DFT results

Formula & Symmetry & Theory & Remark & Excess enthalpy over a mechanical mixture of Cm Zn$_{3}$SSeTe and Cm Mg$_{3}$SSeTe [meV atom⁻¹] \\
\hline
Mg$_{5}$ZnS$_{2}$Se$_{2}$Te$_{2}$ & P1 & r2SCANh & doubtful: it includes the strain energy of another functional's geometry & 15.00 \\
Mg3Zn3S2Se2Te2 & P1 & r2SCAN+D4 & - & 22.65 \\